{"formula": "Ti impurity at the fcc Cu Σ9[1-10](111)/(-1-15) asymmetric tilt grain boundary", "case": "Γ = 1/1.00 atoms/nm²", "xc": "r²SCAN", "remark": "only its sign was checked against measurements", "Rice-Wang change in the work of separation per solute atom (negative if embrittling) (solute at its most stable site on either fracture surface) [eV]": 0.18, "change in the work of separation per area (solute at its most stable site on either fracture surface) [J/m²]": 0.03}
{"formula": "N at the bcc Mo Σ11 (332)[1-10] symmetric tilt boundary", "case": "Γ = 1/0.93 atoms/nm²", "xc": "r²SCAN", "remark": "only its sign was checked against measurements", "Rice-Wang change in the work of separation per solute atom (negative if embrittling) (solute left where the cleavage finds it) [eV]": 0.12, "change in the work of separation per area (solute left where the cleavage finds it) [J/m²]": 0.02}